Relaxed structures from a DFT study of these cases:
- B on Si's site with added H near the interface of Si3N4 on Si(001)
- B on Si's site near the interface of Si3N4 on Si(001)

They can include metastable forms and reference structures, such as a clean host or a free molecule. Learned potentials proposed many of the starting structures, and made any amorphous part.

A periodic cell (BH19N72Si162, charge -2), relaxed in r2SCAN:
254
Lattice="11.5491 0 0 0 11.5491 0 0.5542 0.4135 28.1478" pbc="T T T"
N 6.854 3.534 0.017
N 11.394 5.027 0.075
Si 6.568 8.948 0.055
N 6.552 10.636 0.113
H 0.135 5.969 0.308
N 4.038 3.932 0.456
N 4.156 0.213 0.562
Si 9.711 0.455 0.806
Si 9.922 4.557 0.984
Si 9.723 8.464 0.975
Si 2.478 3.465 1.149
Si 5.64 3.799 1.217
Si 2.545 11.517 1.238
Si 2.816 7.727 1.328
Si 5.643 11.412 1.414
Si 5.208 7.825 1.544
Si 9.966 2.37 2.223
Si 2.127 5.668 2.352
Si 9.77 6.391 2.378
Si 5.887 5.803 2.516
Si 9.634 10.205 2.484
Si 5.986 1.918 2.578
Si 2.157 9.634 2.578
Si 2.26 1.804 2.7
Si 5.718 9.671 2.926
Si 8.03 2.161 3.724
Si 0.181 6.048 3.711
Si 0.196 2.14 3.793
Si 7.875 6.045 3.777
Si 0.096 9.873 3.778
Si 3.965 5.771 3.894
Si 7.826 9.84 3.952
Si 4.136 1.931 4.051
Si 3.839 9.723 4.218
Si 0.182 4.1 5.121
Si 7.93 4.073 5.128
Si 0.159 0.216 5.206
Si 7.891 0.266 5.227
Si 0.163 7.914 5.164
Si 4.041 3.923 5.311
Si 3.942 7.694 5.336
Si 7.854 7.881 5.255
Si 3.999 0.116 5.488
Si 9.83 4.049 6.532
Si 9.801 0.174 6.612
Si 2.06 4.018 6.581
Si 6.016 4.026 6.571
Si 2.013 7.828 6.637
Si 5.928 7.829 6.613
Si 9.804 7.846 6.583
Si 2.011 0.186 6.696
Si 6.005 0.181 6.685
Si 9.811 2.142 7.929
Si 2.046 2.136 7.995
Si 5.971 2.138 7.986
Si 2.052 5.914 7.982
Si 5.962 5.92 7.973
Si 9.806 5.928 7.966
Si 2.061 9.756 7.986
Si 5.963 9.752 7.977
Si 9.794 9.77 7.961
Si 4.009 2.136 9.313
Si 7.906 2.144 9.326
Si 4.006 5.935 9.307
Si 7.872 5.924 9.343
Si 4.011 9.758 9.317
Si 11.691 2.138 9.361
Si 11.712 5.909 9.367
Si 7.869 9.738 9.351
Si 11.705 9.747 9.361
Si 4.015 0.164 10.613
Si 7.877 0.182 10.621
Si 11.722 0.174 10.652
Si 4 4.051 10.707
Si 4.007 7.83 10.714
Si 11.715 7.819 10.75
Si 7.854 4.036 10.76
Si 11.734 4.032 10.782
Si 7.856 7.81 10.752
Si 5.939 0.227 11.947
Si 2.112 0.21 11.988
Si 9.791 11.672 11.974
Si 2.134 4.022 12.146
Si 5.886 4.017 12.105
Si 9.794 4.054 12.102
Si 2.102 7.823 12.12
Si 5.908 7.809 12.116
Si 9.786 7.777 12.109
Si 9.802 2.05 13.289
Si 2.081 9.845 13.333
Si 5.97 9.857 13.274
Si 5.718 2.071 13.42
Si 9.792 9.754 13.354
Si 2.306 2.059 13.454
Si 2.122 5.927 13.587
Si 5.872 5.891 13.567
Si 9.796 5.911 13.594
Si 7.799 2.001 14.519
B 4.024 1.978 14.637
Si 11.777 2.006 14.58
Si 4.049 10.079 14.58
Si 7.858 9.737 14.675
Si 11.711 9.781 14.714
Si 7.803 5.841 14.93
Si 11.755 5.924 14.994
Si 3.998 5.989 15.103
H 4.01 3.145 15.281
Si 7.847 11.714 15.929
Si 4.002 0.458 16.019
Si 4.12 8.26 15.96
Si 11.643 11.725 16.026
Si 7.864 3.731 16.064
Si 11.717 3.779 16.082
Si 7.766 7.871 16.149
Si 11.839 7.982 16.247
Si 3.999 3.98 16.802
H 9.596 9.796 17.175
Si 9.68 0.676 17.283
Si 9.797 3.139 17.273
Si 9.736 8.303 17.304
Si 5.991 11.724 17.343
Si 2.015 0.262 17.368
Si 2.362 8.701 17.381
Si 5.896 8.547 17.451
Si 6.194 3.197 17.641
Si 1.782 3.298 17.73
N 6.006 10.158 18.163
N 2.142 10.271 18.254
N 6.296 1.541 18.457
N 1.622 1.643 18.489
N 2.781 7.443 18.539
N 5.664 7.399 18.749
H 6.404 6.706 18.819
N 9.81 3.994 18.871
N 6.664 4.329 18.943
N 1.33 4.529 18.936
H 11.585 7.187 18.901
H 6.74 10.141 18.88
N 4.024 5.09 19.391
Si 4.187 6.842 19.39
N 11.147 9.891 19.44
Si 9.937 11.155 19.39
Si 1.363 7.345 19.523
Si 9.836 8.71 19.605
Si 8.237 4.064 19.667
Si 11.33 4.248 19.753
Si 1.263 10.159 19.773
Si 0.783 1.366 20.045
N 8.763 10.074 20.121
N 10.673 0.86 20.242
Si 6.43 1.677 20.204
Si 5.382 4.292 20.17
Si 2.467 4.898 20.246
H 10.051 1.645 20.4
N 1.648 8.741 20.539
N 7.834 2.617 20.615
N 5.115 2.699 20.69
N 0.506 2.926 20.653
N 1.749 6.339 20.803
N 1.6 11.538 20.807
H 4.015 10.258 20.86
N 9.309 7.758 20.985
H 6.155 8.69 20.996
N 8.399 5.047 21.085
N 4.159 7.159 21.172
N 10.959 5.068 21.268
N 6.004 0.558 21.5
Si 2.585 7.726 21.518
N 5.783 5.099 21.646
H 6.522 5.788 21.582
Si 8.365 9.216 21.59
Si 9.603 6.149 21.679
N 6.635 9.216 21.726
N 3.098 4.375 21.792
N 4 10.394 21.873
Si 11.257 3.488 22.039
Si 8.307 3.586 21.989
Si 4.898 1.792 22.146
Si 4.291 5.7 22.201
Si 2.662 11.472 22.22
Si 5.713 10.569 22.283
N 3.183 1.574 22.355
N 9.793 2.778 22.379
H 11.6 8.759 22.476
Si 2.514 3.105 22.82
H 11.032 11.569 22.792
N 11.317 7.97 23.045
N 2.421 8.077 23.106
N 0.831 3.041 23.209
N 8.974 9.535 23.226
N 9.299 6.412 23.416
N 7.996 3.803 23.703
N 8.232 0.939 23.849
N 5.452 2.029 23.806
Si 9.826 8.081 23.827
N 2.11 10.836 23.799
N 10.902 11.518 23.803
Si 9.113 2.41 23.899
N 4.227 5.941 23.905
Si 1.115 7.429 23.927
N 6.063 10.817 23.993
N 1.367 5.786 24.081
H 4.45 7.919 24.222
Si 9.238 11.075 24.174
Si 2.681 9.245 24.311
Si 6.597 0.875 24.437
N 3.094 3.527 24.358
H 0.606 5.273 24.52
Si 8.398 5.32 24.476
Si 2.834 5.198 24.738
N 4.316 8.817 24.677
Si 11.992 2.741 24.832
Si 0.81 11.536 24.768
N 7.048 6.294 24.875
Si 5.501 5.634 25.012
N 10.286 2.506 25.065
Si 4.474 2.789 25.06
N 1.416 8.432 25.32
Si 5.572 9.761 25.279
N 1.305 1.484 25.52
N 10.105 8.395 25.549
N 5.243 4.133 25.782
N 8.815 10.831 25.847
N 11.952 4.083 25.891
N 9.118 4.876 26.006
N 11.898 10.712 26.14
N 6.583 1.003 26.178
Si 10.312 3.717 26.248
N 3.933 1.723 26.301
N 6.99 8.835 26.263
Si 11.673 9.035 26.262
Si 6.774 7.075 26.435
Si 8.824 9.22 26.352
N 2.819 5.335 26.475
N 4.749 10.574 26.502
N 5.198 6.514 26.558
Si 2.314 1.713 26.935
Si 5.042 0.625 26.996
H 4.062 10.023 26.999
Si 8.008 11.933 27.029
Si 4.446 5.058 27.067
Si 1.42 4.572 27.154
H 10.272 3.247 27.628
Si 8.588 5.08 27.681
N 7.802 6.583 27.671
Si 11.999 11.077 27.825
N 9.045 1.324 27.886
N 2.065 3.179 27.922
H 2.986 8.327 28.044
N 11.606 9.245 28.021
N 2.043 11.88 27.983
H 7.747 2.98 28.114
H 8.383 7.312 28.074
N 8.847 9.002 28.058

A periodic cell (BH19N72Si162), relaxed in r2SCAN:
254
Lattice="11.5491 0 0 0 11.5491 0 0.5542 0.4135 28.1478" pbc="T T T"
N 6.863 3.534 0.031
Si 6.565 8.951 0.043
N 11.405 5.029 0.091
N 6.559 10.639 0.122
H 0.113 5.992 0.273
N 4.04 3.941 0.467
N 4.16 0.222 0.574
Si 9.716 0.459 0.8
Si 9.925 4.561 0.979
Si 9.72 8.47 0.971
Si 2.481 3.465 1.147
Si 5.643 3.804 1.218
Si 2.55 11.522 1.239
Si 2.816 7.73 1.335
Si 5.649 11.416 1.414
Si 5.213 7.837 1.55
Si 9.967 2.372 2.22
Si 2.125 5.67 2.354
Si 9.77 6.392 2.38
Si 5.886 5.813 2.518
Si 9.632 10.206 2.487
Si 5.992 1.921 2.581
Si 2.164 9.642 2.583
Si 2.266 1.81 2.708
Si 5.72 9.681 2.935
Si 8.036 2.166 3.731
Si 0.181 6.062 3.713
Si 0.199 2.153 3.794
Si 7.876 6.056 3.783
Si 0.097 9.887 3.776
Si 3.966 5.778 3.898
Si 7.828 9.851 3.963
Si 4.144 1.935 4.06
Si 3.842 9.739 4.226
Si 0.178 4.113 5.12
Si 7.929 4.082 5.127
Si 0.162 0.229 5.202
Si 7.893 0.275 5.234
Si 0.16 7.933 5.159
Si 4.044 3.931 5.309
Si 3.948 7.707 5.331
Si 7.857 7.892 5.26
Si 4.003 0.127 5.5
Si 9.826 4.063 6.533
Si 9.808 0.187 6.614
Si 2.06 4.036 6.572
Si 6.017 4.036 6.569
Si 5.93 7.846 6.613
Si 2.017 7.856 6.626
Si 9.809 7.869 6.588
Si 2.011 0.209 6.696
Si 6.01 0.193 6.692
Si 9.81 2.154 7.935
Si 2.037 2.159 7.996
Si 5.973 2.152 7.99
Si 2.047 5.938 7.967
Si 5.964 5.935 7.968
Si 9.813 5.947 7.965
Si 2.063 9.779 7.988
Si 5.969 9.766 7.987
Si 9.803 9.79 7.985
Si 4.004 2.162 9.307
Si 7.902 2.154 9.33
Si 7.877 5.949 9.332
Si 4.001 5.966 9.29
Si 4.016 9.789 9.317
Si 11.688 2.151 9.366
Si 11.719 5.922 9.366
Si 7.87 9.765 9.369
Si 11.723 9.766 9.381
Si 4.013 0.196 10.614
Si 7.862 0.21 10.648
Si 11.734 0.196 10.671
Si 3.988 4.083 10.685
Si 7.872 4.062 10.735
Si 7.864 7.83 10.747
Si 4.009 7.857 10.7
Si 11.732 4.044 10.778
Si 11.723 7.822 10.754
Si 2.131 0.249 12.015
Si 5.914 0.296 11.983
Si 9.793 11.686 11.979
Si 2.134 4.042 12.143
Si 5.895 4.102 12.051
Si 9.795 4.071 12.101
Si 2.114 7.833 12.124
Si 9.79 7.787 12.112
Si 5.91 7.855 12.103
Si 9.802 2.065 13.284
Si 2.067 9.859 13.331
Si 5.963 9.899 13.283
Si 5.732 2.208 13.408
Si 9.786 9.763 13.354
Si 2.319 2.107 13.49
Si 5.879 5.934 13.549
Si 2.138 5.927 13.592
Si 9.799 5.922 13.596
Si 7.8 2.044 14.515
Si 11.775 2.035 14.58
Si 4.033 9.966 14.588
B 4.024 2.259 14.719
Si 7.852 9.743 14.676
Si 11.698 9.775 14.711
H 4.521 1.073 14.869
Si 7.805 5.848 14.917
Si 11.763 5.923 14.984
Si 4.024 5.851 15.085
Si 7.839 11.734 15.905
Si 4.116 8.153 15.979
Si 11.601 11.733 15.995
Si 7.873 3.746 16.078
Si 11.72 3.79 16.094
Si 7.769 7.867 16.142
Si 3.98 0.238 16.172
Si 11.832 7.975 16.242
Si 4.015 3.579 16.406
H 9.61 9.792 17.129
Si 9.664 0.69 17.284
Si 9.8 3.16 17.273
Si 9.737 8.303 17.305
Si 2.353 8.665 17.385
Si 6.045 11.696 17.392
Si 1.915 11.796 17.39
Si 5.904 8.509 17.459
Si 6.175 3.191 17.623
Si 1.825 3.293 17.705
N 6.048 10.121 18.166
N 2.115 10.254 18.233
N 6.301 1.529 18.46
N 1.601 1.632 18.475
N 2.776 7.431 18.546
N 5.665 7.37 18.748
H 6.393 6.663 18.815
N 9.813 3.996 18.865
N 6.648 4.317 18.927
N 1.358 4.511 18.925
H 11.588 7.178 18.897
H 6.751 10.082 18.915
N 4.025 5.091 19.425
Si 4.185 6.823 19.404
N 11.138 9.895 19.43
Si 9.927 11.158 19.4
Si 1.36 7.328 19.536
Si 9.827 8.715 19.609
Si 8.23 4.062 19.658
Si 11.344 4.244 19.744
Si 1.253 10.15 19.782
Si 0.777 1.364 20.052
N 8.752 10.076 20.119
N 10.666 0.866 20.237
Si 6.429 1.678 20.216
Si 5.374 4.29 20.174
Si 2.482 4.885 20.254
H 10.045 1.646 20.426
N 1.643 8.732 20.539
N 7.834 2.618 20.608
N 5.112 2.694 20.69
N 0.512 2.924 20.652
N 1.753 6.327 20.811
N 1.599 11.533 20.801
H 4.013 10.249 20.87
N 9.305 7.76 20.98
H 6.13 8.648 21.05
N 8.399 5.049 21.072
N 4.164 7.166 21.18
N 10.961 5.067 21.256
N 6.004 0.557 21.505
Si 2.587 7.721 21.525
H 6.528 5.781 21.592
Si 8.357 9.214 21.597
N 5.789 5.091 21.654
Si 9.604 6.148 21.672
N 6.63 9.215 21.734
N 3.1 4.369 21.806
N 3.997 10.393 21.881
Si 11.257 3.49 22.038
Si 8.306 3.591 21.985
Si 4.894 1.791 22.151
Si 4.296 5.696 22.206
Si 2.661 11.471 22.226
Si 5.71 10.568 22.291
N 3.179 1.572 22.359
N 9.792 2.78 22.374
H 11.602 8.772 22.494
Si 2.513 3.104 22.831
H 11.033 11.565 22.799
N 11.315 7.971 23.045
N 2.418 8.078 23.111
N 0.828 3.04 23.211
N 8.973 9.538 23.227
N 9.296 6.413 23.409
N 7.997 3.808 23.698
N 5.448 2.031 23.811
Si 9.825 8.081 23.827
N 2.105 10.837 23.803
N 10.9 11.521 23.809
N 8.23 0.942 23.852
Si 9.112 2.414 23.895
N 4.227 5.942 23.911
Si 1.112 7.428 23.93
N 6.06 10.82 24.001
N 1.365 5.785 24.085
H 4.445 7.921 24.236
Si 9.236 11.079 24.175
Si 2.676 9.245 24.314
Si 6.595 0.88 24.44
N 3.089 3.525 24.371
H 0.603 5.272 24.52
Si 8.396 5.324 24.472
Si 2.832 5.2 24.741
N 4.31 8.82 24.689
Si 11.991 2.743 24.835
Si 0.808 11.539 24.772
N 7.049 6.3 24.882
Si 5.501 5.637 25.016
N 10.283 2.511 25.065
Si 4.473 2.793 25.066
N 1.412 8.431 25.324
Si 5.565 9.768 25.286
N 1.3 1.485 25.53
N 10.103 8.394 25.552
N 5.245 4.136 25.79
N 11.951 4.083 25.899
N 8.817 10.836 25.853
N 9.116 4.883 26.007
N 11.898 10.712 26.145
N 6.583 1.006 26.185
Si 10.309 3.721 26.245
N 3.931 1.729 26.312
N 6.989 8.839 26.281
Si 11.671 9.034 26.261
Si 6.774 7.074 26.441
Si 8.826 9.223 26.354
N 2.818 5.336 26.482
N 4.753 10.577 26.52
N 5.198 6.517 26.566
Si 2.312 1.717 26.938
Si 5.043 0.632 27
H 4.042 10.036 26.993
Si 8.008 11.937 27.03
Si 4.446 5.061 27.069
Si 1.42 4.576 27.157
H 10.262 3.255 27.629
Si 8.588 5.084 27.678
N 7.795 6.583 27.687
Si 12.003 11.076 27.824
N 9.04 1.327 27.899
N 2.062 3.183 27.937
N 11.607 9.247 28.029
N 2.042 11.884 27.995
H 7.755 2.979 28.125
H 8.388 7.313 28.073
H 2.988 8.327 28.052
N 8.847 9.002 28.064

A periodic cell (BH19N72Si162), relaxed in r2SCAN:
254
Lattice="11.5491 0 0 0 11.5491 0 0.5542 0.4135 28.1478" pbc="T T T"
N 6.866 3.53 0.03
Si 6.566 8.946 0.037
N 11.407 5.026 0.094
N 6.561 10.635 0.121
H 0.108 5.992 0.268
N 4.041 3.936 0.466
N 4.16 0.218 0.573
Si 9.718 0.454 0.799
Si 9.925 4.556 0.976
Si 9.723 8.466 0.966
Si 2.482 3.459 1.144
Si 5.644 3.798 1.214
Si 2.551 11.516 1.236
Si 2.816 7.72 1.33
Si 5.65 11.409 1.411
Si 5.213 7.829 1.541
Si 9.968 2.366 2.218
Si 2.125 5.661 2.351
Si 9.771 6.387 2.377
Si 5.887 5.807 2.513
Si 9.635 10.198 2.485
Si 5.993 1.913 2.577
Si 2.164 9.632 2.579
Si 2.267 1.803 2.705
Si 5.719 9.669 2.929
Si 8.037 2.157 3.728
Si 0.181 6.052 3.71
Si 0.2 2.142 3.792
Si 7.876 6.048 3.778
Si 0.098 9.873 3.775
Si 3.967 5.769 3.894
Si 7.828 9.833 3.953
Si 4.146 1.925 4.057
Si 3.843 9.726 4.221
Si 0.178 4.102 5.117
Si 7.929 4.075 5.122
Si 0.161 0.215 5.198
Si 7.893 0.255 5.22
Si 0.159 7.919 5.161
Si 4.047 3.921 5.304
Si 3.949 7.695 5.33
Si 7.856 7.879 5.258
Si 4.005 0.114 5.494
Si 9.824 4.054 6.529
Si 9.802 0.165 6.603
Si 2.061 4.022 6.565
Si 6.019 4.025 6.567
Si 2.018 7.843 6.625
Si 5.931 7.832 6.614
Si 9.805 7.853 6.59
Si 2.011 0.19 6.689
Si 6.016 0.17 6.681
Si 9.79 2.135 7.913
Si 2.038 2.141 7.984
Si 5.99 2.13 7.971
Si 2.051 5.921 7.964
Si 5.968 5.923 7.973
Si 9.804 5.931 7.972
Si 2.065 9.763 7.99
Si 5.971 9.751 7.988
Si 9.799 9.774 7.985
Si 4.021 2.11 9.272
Si 7.902 2.144 9.338
Si 11.67 2.109 9.328
Si 4 5.95 9.292
Si 4.017 9.771 9.32
Si 7.871 5.929 9.352
Si 11.724 5.916 9.36
Si 7.87 9.755 9.373
Si 11.722 9.75 9.38
Si 4.023 0.174 10.623
Si 4.054 4.032 10.642
Si 7.858 0.2 10.651
Si 11.726 0.181 10.67
Si 11.67 4.007 10.727
Si 4.024 7.839 10.71
Si 7.847 4.043 10.765
Si 7.864 7.821 10.752
Si 11.714 7.811 10.764
Si 2.131 3.693 11.921
Si 2.125 0.245 12.008
Si 5.92 0.284 11.998
Si 9.789 11.68 11.981
Si 5.881 4.021 12.126
Si 9.783 4.054 12.122
Si 5.918 7.84 12.116
Si 9.785 7.792 12.124
Si 2.117 7.898 12.117
H 2.203 4.979 12.885
Si 9.795 2.05 13.299
Si 5.963 9.886 13.284
Si 9.788 9.768 13.367
Si 2.08 9.892 13.356
Si 5.674 2.122 13.508
Si 2.349 2.042 13.565
Si 5.865 5.922 13.555
Si 9.788 5.926 13.602
Si 2.148 6.247 13.843
Si 7.792 2.024 14.526
Si 11.769 2.03 14.586
Si 4.05 10.077 14.599
Si 7.851 9.754 14.683
Si 11.701 9.804 14.723
B 4.026 2.154 14.816
Si 7.793 5.845 14.93
Si 11.706 5.949 15.06
Si 4.082 5.917 15.187
Si 7.842 11.733 15.933
Si 4.008 0.469 16.025
Si 4.132 8.253 15.98
Si 11.647 11.747 16.037
Si 7.87 3.739 16.079
Si 11.732 3.783 16.107
Si 7.76 7.879 16.148
Si 11.825 8.025 16.28
Si 4.002 3.582 16.393
H 9.575 9.812 17.147
Si 9.679 0.69 17.287
Si 9.801 3.161 17.276
Si 9.719 8.325 17.319
Si 2.025 0.263 17.384
Si 2.376 8.7 17.404
Si 5.99 11.733 17.359
Si 5.902 8.555 17.474
Si 6.162 3.208 17.624
Si 1.845 3.299 17.718
N 6.023 10.165 18.167
N 2.142 10.27 18.252
N 1.635 1.644 18.482
N 6.285 1.552 18.452
N 2.779 7.443 18.545
N 5.665 7.397 18.749
H 6.389 6.685 18.796
N 9.818 4.006 18.863
N 6.65 4.336 18.926
N 1.362 4.525 18.925
H 11.59 7.185 18.895
H 6.739 10.153 18.904
N 4.031 5.107 19.429
Si 4.188 6.838 19.405
N 11.145 9.902 19.426
Si 9.937 11.168 19.401
Si 1.362 7.339 19.534
Si 9.833 8.728 19.619
Si 8.232 4.073 19.653
Si 11.35 4.254 19.744
Si 1.261 10.162 19.78
Si 0.794 1.374 20.044
N 8.765 10.09 20.131
N 10.681 0.877 20.232
Si 6.428 1.69 20.205
Si 5.38 4.306 20.177
Si 2.485 4.898 20.254
H 10.06 1.659 20.411
N 1.641 8.741 20.542
N 7.836 2.626 20.601
N 0.519 2.934 20.649
N 5.117 2.71 20.694
N 1.755 6.337 20.811
N 1.603 11.542 20.805
H 4.014 10.257 20.867
N 9.309 7.768 20.985
H 6.139 8.666 21.035
N 8.402 5.055 21.071
N 4.166 7.178 21.183
N 10.964 5.073 21.257
N 6.006 0.566 21.499
Si 2.588 7.731 21.524
H 6.528 5.799 21.596
Si 8.36 9.222 21.599
N 5.793 5.105 21.658
Si 9.606 6.153 21.671
N 6.633 9.223 21.732
N 3.101 4.38 21.808
N 4 10.4 21.879
Si 11.261 3.494 22.034
Si 8.31 3.595 21.979
Si 4.899 1.8 22.148
Si 4.297 5.707 22.206
Si 2.665 11.479 22.224
Si 5.713 10.577 22.285
N 3.184 1.579 22.359
N 9.795 2.783 22.369
H 11.603 8.768 22.485
Si 2.516 3.111 22.828
H 11.035 11.57 22.797
N 11.317 7.975 23.047
N 2.42 8.083 23.111
N 0.83 3.044 23.209
N 8.974 9.54 23.232
N 9.298 6.416 23.41
N 8 3.81 23.694
N 5.451 2.034 23.812
Si 9.827 8.083 23.826
N 2.11 10.842 23.804
N 10.902 11.523 23.807
N 8.233 0.944 23.853
Si 9.114 2.416 23.89
N 4.227 5.947 23.913
Si 1.114 7.432 23.929
N 6.063 10.824 23.997
N 1.366 5.789 24.087
H 4.448 7.924 24.232
Si 9.239 11.081 24.175
Si 2.679 9.25 24.312
Si 6.598 0.883 24.439
N 3.089 3.528 24.371
H 0.602 5.276 24.517
Si 8.398 5.326 24.469
Si 2.833 5.203 24.741
N 4.313 8.822 24.687
Si 11.993 2.745 24.832
Si 0.81 11.54 24.77
N 7.05 6.299 24.882
Si 5.502 5.638 25.015
N 10.285 2.512 25.061
Si 4.474 2.795 25.064
N 1.417 8.434 25.325
Si 5.567 9.77 25.28
N 1.3 1.487 25.53
N 10.107 8.394 25.552
N 5.246 4.136 25.79
N 11.952 4.084 25.899
N 8.82 10.836 25.854
N 9.117 4.883 26.005
N 11.898 10.713 26.144
N 6.585 1.006 26.185
Si 10.311 3.721 26.242
N 3.933 1.73 26.312
N 6.992 8.838 26.28
Si 11.673 9.035 26.258
Si 6.776 7.073 26.44
Si 8.83 9.223 26.351
N 2.82 5.336 26.484
N 4.758 10.577 26.518
N 5.2 6.517 26.568
Si 2.313 1.716 26.936
Si 5.044 0.631 26.997
H 4.043 10.035 26.986
Si 8.009 11.935 27.028
Si 4.448 5.061 27.068
Si 1.421 4.574 27.156
H 10.26 3.253 27.624
Si 8.588 5.081 27.675
N 7.796 6.581 27.688
Si 12.004 11.074 27.822
N 9.039 1.325 27.903
N 2.062 3.18 27.937
H 2.985 8.314 28.048
N 11.611 9.245 28.027
N 2.043 11.882 27.993
H 7.758 2.975 28.123
H 8.393 7.309 28.07
N 8.85 8.999 28.062
